Simulation summary

PBE+D3(BJ) gives an ordered Sn0.5Ge0.5O2(010) slab (P21212) (5.1 Å film) an E_vac − E_CBM of 6.46 eV. DFT-r2SCAN gives an Y3In2N5(11-20) slab (R-3m) (3.4 Å film) an E_vac − E_CBM of 2.77 eV. DFT-PBE gives an ordered SrZr0.5Ti0.5O3(100) slab (I4/m) (8.4 Å film) an E_vac − E_CBM of 3.17 eV. rSCAN gives a neutral S-on-Mo antisite in a sheet of MoW2S6 (36-atom cell) an E_vac − E_CBM of 4.95 eV. DFT-PBE predicts that an ordered Ga0.5Al0.5N(11-20) slab (P3m1) (6.3 Å film) has an E_vac − E_CBM of 3.54 eV. DFT-r2SCAN predicts that a 2D sheet of Ge3Bi3SbAs2Se12 (remark: doubtful) has an E_vac − E_CBM of 4.67 eV. DFT-PBEsol predicts that a SnHf3O8(001) slab (Immm) (10.2 Å film) has an E_vac − E_CBM of 5.16 eV. PBE+D3 predicts that a Bi3SbSeTe5(010) slab (Cm) (6.5 Å film) (remark: doubtful: the cell's symmetry or starting geometry may have kept it from a lower structure) has an E_vac − E_CBM of 3.91 eV. revPBE predicts that a sheet of InSb3Se2STe3 (remark: doubtful) has an E_vac − E_CBM of 4.59 eV. AM05 gives a TaNbO5(010) slab (Cm) (5.8 Å film) an E_vac − E_CBM of 3.64 eV. r²SCAN+rVV10 gives a 2D sheet of InTeI (P21/c) (1 layer) an E_vac − E_CBM of 4.43 eV. HSE06@PBE predicts that a sheet of In2Te5 has an E_vac − E_CBM of 3.63 eV.